Computed values

Crystal & Symmetry & System & Functional & Remark & Result \\
\hline
TiNBr & R-3m & +1.5% biaxial strain in the (0001) plane & LDA & - & hole mass (harmonic mean over directions) 0.902 m_e; energy relative to the unstrained cell 5.291 meV/atom; mean in-plane stress, positive in tension 3.521 GPa \\
Li$_3$VO$_4$ (lithium orthovanadate) & I$\bar{4}$2m, tetragonal & - & WC & doubtful & hole mass (harmonic mean over directions) 3.838 m_e \\
C$_4$H$_{12}$I$_2$CuN$_{20}$ & P4nc, tetragonal & - & rVV10 & - & hole mass (harmonic mean over directions) 0.996 m_e; largest spin moment on one atom 0.621 μB \\
AsGa$_8$P$_3$Sb$_4$ & C2, monoclinic & - & r²SCAN & - & hole mass (harmonic mean over directions) 0.144 m_e \\
GeHgK$_2$Se$_4$ & I$\bar{4}$2m, tetragonal & - & HSE12 & doubtful & hole mass (harmonic mean over directions) 1.091 m_e \\
BiCl$_6$Li$_2$Tl & R$\bar{3}$, rhombohedral & at a pressure of 0.5 GPa & GGA-PBEsol & - & hole mass (harmonic mean over directions) 0.730 m_e \\
BiO$_4$Sc & Cmmm, orthorhombic & at a pressure of 2 GPa & GLLB-SC & - & hole mass (harmonic mean over directions) 2.055 m_e \\
AsBiCa$_2$OSr$_2$ & I4mm, tetragonal & +3% biaxial strain parallel to (110), zero out-of-plane strain & GGA-PBEsol & doubtful & hole mass (harmonic mean over directions) 0.247 m_e \\
Fr3YLu2S6 & C2/m & at 2 GPa & GGA-PBEsol & - & hole mass (harmonic mean over directions) 0.500 m_e \\
C$_2$H$_6$Zn & P2$_1$/c, monoclinic & at a pressure of 2 GPa & HSE12 & doubtful & hole mass (harmonic mean over directions) 1.869 m_e \\
B$_2$In$_2$N$_5$Sc & R3m, rhombohedral & keeping the In$_2$GaB$_2$N$_5$ lattice & r²SCAN & doubtful & hole mass (harmonic mean over directions) 0.649 m_e \\
Ba$_5$N$_4$ & Cmce, orthorhombic & - & GGA-PBEsol & doubtful: the gap is so narrow that the bands may be inverted & hole mass (harmonic mean over directions) 0.578 m_e \\